optB88-vdW gives B19 WIr (space group Pmma) (+1.5% biaxial strain in the (100) plane) a density of states within about 0.2 eV of the Fermi level of 0.685 states/eV per atom, a mean Fermi velocity of 5.343 10⁵ m/s, an energy relative to the unstrained cell of 12.82 meV/atom and a mean in-plane stress, positive in tension of 8.727 GPa.

SCAN gives Hf3C2N (space group I4/mmm) a density of states within about 0.2 eV of the Fermi level of 0.182 states/eV per atom.

HISS predicts that hexagonal Pd2Ge ((0001) biaxial strain, ε = +2%) has a density of states within about 0.2 eV of the Fermi level of 0.176 states/eV per atom, an energy relative to the unstrained cell of 4.784 meV/atom and a mean in-plane stress, positive in tension of 1.770 GPa.

HSE gives TiWC2 (space group Amm2) a density of states within about 0.2 eV of the Fermi level of 0.197 states/eV per atom.

r²SCAN predicts that W2AlC2 (space group Immm) has a density of states within about 0.2 eV of the Fermi level of 0.299 states/eV per atom.

r²SCAN gives Pd4AgGaP (space group P4/mmm) (on the lattice of Pd4CuGaP) a density of states within about 0.2 eV of the Fermi level of 0.446 states/eV per atom.

r²SCAN gives WO2 (space group Fm-3m) a density of states within about 0.2 eV of the Fermi level of 1.543 states/eV per atom and a mean Fermi velocity of 1.927 10⁵ m/s.

LDA predicts that Au3PdTi2 (space group P4mm) (at the lattice parameters of Zr2PdAu3) has a density of states within about 0.2 eV of the Fermi level of 0.712 states/eV per atom.

LDA+SOC predicts that InSi2 (space group R-3m) (at the lattice parameters of InGa2) has a density of states within about 0.2 eV of the Fermi level of 0.461 states/eV per atom and a mean Fermi velocity of 7.894 10⁵ m/s.

r2SCAN+rVV10 gives CuPd2Zn (space group Fm-3m) a density of states within about 0.2 eV of the Fermi level of 0.161 states/eV per atom and a mean Fermi velocity of 10.23 10⁵ m/s.

r²SCAN gives PdSbAs (space group Pmn2_1) ((001) biaxial strain, ε = +1.6%) a density of states within about 0.2 eV of the Fermi level of 0.360 states/eV per atom, an energy relative to the unstrained cell of 6.496 meV/atom and a mean in-plane stress, positive in tension of 3.014 GPa.

HSE gives Ga3Mg (space group Pm-3m) a density of states within about 0.2 eV of the Fermi level of 0.303 states/eV per atom.

HSE12+SOC predicts that Ag3CuAl2 (space group Pm) has a density of states within about 0.2 eV of the Fermi level of 0.180 states/eV per atom.

OFR2 predicts that MoV2 (space group I4/mmm) has a density of states within about 0.2 eV of the Fermi level of 1.226 states/eV per atom and a mean Fermi velocity of 3.854 10⁵ m/s.

r2SCAN+rVV10 gives CuGaAl (space group F-43m) a density of states within about 0.2 eV of the Fermi level of 0.254 states/eV per atom and a mean Fermi velocity of 12.55 10⁵ m/s.

WC gives La2CaGeN (space group P4/mmm) (at the lattice parameters of CaLa2SnN) a density of states within about 0.2 eV of the Fermi level of 0.500 states/eV per atom.

HISS+SOC gives CuCdMg (space group P4/nmm) (at the lattice parameters of MgAgCu) a density of states within about 0.2 eV of the Fermi level of 0.181 states/eV per atom.

HLE17 predicts that beta-ZrSi (space group Cmcm) (-1.2% uniaxial strain along [010]) has a density of states within about 0.2 eV of the Fermi level of 0.309 states/eV per atom.

LDA gives Al2Ni3Si (space group P4/mmm) a density of states within about 0.2 eV of the Fermi level of 0.330 states/eV per atom.

r2SCAN+SOC predicts that VZr2C (space group P-6m2) has a density of states within about 0.2 eV of the Fermi level of 1.002 states/eV per atom.

LDA gives ordered ZrCuGe0.5Si0.5Sb (space group P-4m2) a density of states within about 0.2 eV of the Fermi level of 0.228 states/eV per atom.

SG4 gives HfZr3CN3 (space group I4mm) a density of states within about 0.2 eV of the Fermi level of 0.277 states/eV per atom.

r²SCAN gives SrCa2Al (space group P4/mmm) a density of states within about 0.2 eV of the Fermi level of 0.816 states/eV per atom, a mean Fermi velocity of 4.515 10⁵ m/s, a Drude plasma energy (mean over directions) of 4.001 eV, a Drude plasma energy (in the basal plane) of 3.807 eV, a Drude plasma energy (along c) of 4.364 eV and a resistivity times mean free path, ρλ (mean over directions) of 16.79 10⁻¹⁶ Ω m².

HSEsol gives AgInCu (space group P2_1/m) a density of states within about 0.2 eV of the Fermi level of 0.215 states/eV per atom.